Computed values

compound	symmetry	functional	result
LaScGe₃	P6₃/mmc	r2SCAN	5d orbital population per La atom (occupied states) 2.0; DOS-weighted average of E − EF over occupied La 5d states -2.61 eV; 4f orbital population per La atom (occupied states) 0.2; DOS-weighted average of E − EF over occupied La 4f states -1.11 eV; 3d orbital population per Sc atom (occupied states) 1.9; DOS-weighted average of E − EF over occupied Sc 3d states -1.67 eV
Tb₃FeGaS₇	P6₃	r2SCAN	3p orbital population per S atom (occupied states) 4.7; DOS-weighted average of E − E_VBM over occupied S 3p states -3.28 eV
Y₂Sc₂Rh	C2/c	r2SCAN	4d orbital population per Y atom (occupied states) 2.1; DOS-weighted average of E − EF over occupied Y 4d states -1.23 eV; 3d orbital population per Sc atom (occupied states) 1.7; DOS-weighted average of E − EF over occupied Sc 3d states -1.51 eV; 4d orbital population per Rh atom (occupied states) 8.4; DOS-weighted average of E − EF over occupied Rh 4d states -3.03 eV
Ag₂PoBr₈	C2/m	r²SCAN+rVV10	4d orbital population per Ag atom (occupied states) 9.9; DOS-weighted average of E − E_VBM over occupied Ag 4d states -2.47 eV; 6p orbital population per Po atom (occupied states) 2.7; 4p orbital population per Br atom (occupied states) 5.3; DOS-weighted average of E − E_VBM over occupied Br 4p states -1.95 eV
SrCuMnSe₃	Cmcm	r2SCAN	3d orbital population per Cu atom (occupied states) 9.7; DOS-weighted average of E − EF over occupied Cu 3d states -2.31 eV; 3d orbital population per Mn atom (occupied states) 5.3; DOS-weighted average of E − EF over occupied Mn 3d states -3.38 eV; 4p orbital population per Se atom (occupied states) 5.0; DOS-weighted average of E − EF over occupied Se 4p states -2.94 eV
LaZrF₇	P2₁	r2SCAN	2p orbital population per F atom (occupied states) 5.5; DOS-weighted average of E − E_VBM over occupied F 2p states -1.37 eV
Ca2Au9Zn3	C222	r2SCAN	5d orbital population per Au atom (occupied states) 9.8; DOS-weighted average of E − EF over occupied Au 5d states -4.66 eV; 3d orbital population per Zn atom (occupied states) 10; DOS-weighted average of E − EF over occupied Zn 3d states -7.60 eV
YbCoB₅O₁₀	P2₁/c	r²SCAN+U	2p orbital population per B atom (occupied states) 1.1; DOS-weighted average of E − E_VBM over occupied B 2p states -5.75 eV; 2p orbital population per O atom (occupied states) 4.9; DOS-weighted average of E − E_VBM over occupied O 2p states -3.61 eV
Mg₂InGa	P4/mmm	r2SCAN	4p orbital population per Ga atom (occupied states) 2.8; DOS-weighted average of E − EF over occupied Ga 4p states -2.93 eV
TiTaMn₂Ir₂Al₂	P4̄m2	r2SCAN	3d orbital population per Ti atom (occupied states) 2.9; DOS-weighted average of E − EF over occupied Ti 3d states -2.68 eV; 5d orbital population per Ta atom (occupied states) 3.9; DOS-weighted average of E − EF over occupied Ta 5d states -3.55 eV; 3d orbital population per Mn atom (occupied states) 6.0; DOS-weighted average of E − EF over occupied Mn 3d states -1.53 eV
Y₃Ag₂Sn₄	C2/m	r2SCAN	5p orbital population per Sn atom (occupied states) 3.0; DOS-weighted average of E − EF over occupied Sn 5p states -2.84 eV
Cu₂AuAsSe₄	I4̄2m	r2SCAN	3d orbital population per Cu atom (occupied states) 9.7; DOS-weighted average of E − EF over occupied Cu 3d states -2.37 eV; 5d orbital population per Au atom (occupied states) 9.7; DOS-weighted average of E − EF over occupied Au 5d states -3.75 eV; 4s orbital population per As atom (occupied states) 1.7; DOS-weighted average of E − EF over occupied As 4s states -12.42 eV
C₈H₈Cl₂N₂	P2₁/c	r²SCAN+rVV10	2p orbital population per C atom (occupied states) 2.7; DOS-weighted average of E − E_VBM over occupied C 2p states -4.70 eV; 1s orbital population per H atom (occupied states) 0.6; DOS-weighted average of E − E_VBM over occupied H 1s states -5.80 eV; 2p orbital population per N atom (occupied states) 3.6; DOS-weighted average of E − E_VBM over occupied N 2p states -6.34 eV
La6RuIr2Au	R3	r2SCAN	5d orbital population per Ir atom (occupied states) 8.0; DOS-weighted average of E − EF over occupied Ir 5d states -2.69 eV; 5d orbital population per Au atom (occupied states) 9.5; DOS-weighted average of E − EF over occupied Au 5d states -5.30 eV
Ba₆AsPo₂I₃	C2/m	r²SCAN+rVV10	6p orbital population per Po atom (occupied states) 5.4; DOS-weighted average of E − EF over occupied Po 6p states -3.39 eV; 5p orbital population per I atom (occupied states) 5.7; DOS-weighted average of E − EF over occupied I 5p states -5.54 eV
HfNiBC	P4/nmm	r2SCAN	5d orbital population per Hf atom (occupied states) 2.8; DOS-weighted average of E − EF over occupied Hf 5d states -4.43 eV; 3d orbital population per Ni atom (occupied states) 8.7; DOS-weighted average of E − EF over occupied Ni 3d states -2.78 eV; 2p orbital population per B atom (occupied states) 2.7; DOS-weighted average of E − EF over occupied B 2p states -5.28 eV